First-principles data

## SbOF (R-3m)
DD-r2SCANH results
calculated smallest direct gap: 5.621 eV

## HfTi2SiC4 (P3m1)
HSE06 results
calculated smallest direct gap: 1.596 eV

## sphalerite (ZnS)
SCAN+rVV10 results
calculated smallest direct gap: 2.702 eV
observed: band gap 3.68 eV (cubic, 298 K)

## LaCuS2 (P3m1), [0001]–[1-100] shear strain: +2.25%
optB88-vdW results
calculated smallest direct gap: 1.943 eV

## wurtzite AlAs
PBEsol+D3 results
calculated smallest direct gap: 1.721 eV
observed: AlAs (F-43m): smallest direct gap 3.0 eV (298 K)

## Cu3PSSe3 (Cm)
GW (G0W0@HSE06) results
calculated smallest direct gap: 1.198 eV

## Zr3S2Se4 (R3), under uniaxial strain of +1% in the [0001] direction
DD-RSH-CAM results
calculated smallest direct gap: 1.948 eV

## vacancy-ordered double perovskite Cs2HfBr6 (Fm-3m), started as Fm-3m
HSE06 results
calculated smallest direct gap: 4.408 eV

## Ba2MgH6 (P-3m1)
PBEsol results
calculated smallest direct gap: 2.785 eV

## W2CrSe4Te2 (P3m1)
LDA+U results
remark: not the ground state; doubtful
calculated smallest direct gap: 0.834 eV

## Li4HfS4 (I-42m)
HSE12s results
calculated smallest direct gap: 4.615 eV
hole mass (harmonic mean over directions): 1.534 m_e
shear modulus (Hill average): 15.22 GPa
Young's modulus (Hill average): 38.25 GPa
elastic constant C11: 60.96 GPa
elastic constant C12: 12.06 GPa

## Zn6S2TeSe3 (P1), under uniaxial strain of -1.5% in the [001] direction
r²SCAN results
calculated smallest direct gap: 1.913 eV

## MgBiO3 (R-3), biaxially strained by -2% in the (10-10) plane
PBEsol results
calculated smallest direct gap: 1.196 eV

## BaLaCuSe3 (Cmcm)
PBEsol0 results
calculated smallest direct gap: 2.829 eV

## SnGeSeTe (P2_1/m), under uniaxial strain of +2% in the [010] direction
HSE06 results
remark: doubtful: the step to a band edge, which was taken from another method's bands, may not hold here
calculated smallest direct gap: 0.872 eV

## La2CuBiS5 (Ima2)
HISS results
calculated smallest direct gap: 2.795 eV
hole mass (harmonic mean over directions): 1.566 m_e